Calculated properties

- In2GaP2Sb (space group I-4m2), (100) surface, 8.4 Å film: r2SCAN+rVV10 surface energy γ 0.67 J/m2
- YRu2GeSi (space group I4mm), (100) surface, 6.2 Å film: HSE06 (remark: doubtful: it includes the strain energy of another functional's geometry) surface energy γ 2.30 J/m2
- BaYBi (space group I4/mmm), (100) surface, 4.9 Å film: LDA (remark: doubtful: it includes the strain energy of another functional's geometry) surface energy γ 0.91 J/m2
- hexagonal Nb-Ni compound NbNi3(0001) (space group P6_3/mmc, hexagonal), thickness t = 6.4 Å: HSE03 (remark: doubtful: it includes the strain energy of another functional's geometry) surface energy γ 2.27 J/m2
- tetragonal V-Sn compound V7Sn(100) (space group I4/mmm, tetragonal), thickness t = 10.6 Å: r2SCAN+SOC (remark: doubtful: it includes the strain energy of another functional's geometry) surface energy γ 2.41 J/m2
- AuAlS2 (space group C2/c), (001) surface, 5.8 Å film: HSE06 surface energy γ 0.22 J/m2
- rhombohedral ordered HfAs0.5P0.5(10-10) (space group R-3m, rhombohedral), thickness t = 5.3 Å: PBEsol surface energy γ 2.04 J/m2
- CaMgIn (space group P4/nmm), (100) surface, 8.9 Å film: HSE06 (remark: doubtful: it includes the strain energy of another functional's geometry) surface energy γ 0.76 J/m2
- tetragonal praseodymium copper silicide PrCu2Si2(100) (space group I4/mmm, tetragonal), thickness t = 4.0 Å: MACE-MPA-0 (machine-learned potential) surface energy γ 1.34 J/m2
- trigonal Ba-Sr-Ca compound Ba7Sr4Ca(10-10) (space group P-3m1, trigonal), thickness t = 5.8 Å: LDA (remark: doubtful: it includes the strain energy of another functional's geometry) surface energy γ 0.66 J/m2
- TiAuZn2 (space group Fm-3m), (110) surface, 8.7 Å film: PET-OMAD-S (machine-learned potential) surface energy γ 1.38 J/m2
- rhombohedral magnesium lead sulfide MgPb3S4(11-20) (space group R-3m, rhombohedral), thickness t = 8.1 Å: LDA (remark: doubtful: it includes the strain energy of another functional's geometry) surface energy γ 0.52 J/m2
- tetragonal Ti-Ru compound Ti3Ru2(110) (space group P4/mmm, tetragonal), thickness t = 4.3 Å: vdW-DF-cx (remark: doubtful: it includes the strain energy of another functional's geometry) surface energy γ 2.64 J/m2
- tetragonal Ca-Rh-Pt-Ga compound CaRhPtGa2(100) (space group P4/nmm, tetragonal), thickness t = 8.5 Å: r2SCAN+rVV10 (remark: doubtful: it includes the strain energy of another functional's geometry) surface energy γ 1.50 J/m2
- tetragonal V-Co-Ni compound V3CoNi2(110) (space group P4/mmm, tetragonal), thickness t = 7.1 Å: PBEsol surface energy γ 3.02 J/m2
- trigonal Au-Ag-In compound AuAg4In(11-20) (space group P3m1, trigonal), thickness t = 4.4 Å: LDA (remark: doubtful: it includes the strain energy of another functional's geometry) surface energy γ 1.30 J/m2